{"formula": "baddeleyite (ZrO2)", "case": "Zn_Zr center, charge -1, spin 1/2, about C1 symmetry, nucleus: Zr with 7 O at 2.02 to 2.33 Å, 4.67 Å from the atom with the most spin", "xc": "HSE06", "remark": "this charge is never the stable one; the isotropic part lacks core polarization", "⁹¹Zr dipolar hyperfine term T (A∥ = a_iso + 2T) [MHz]": -1.17}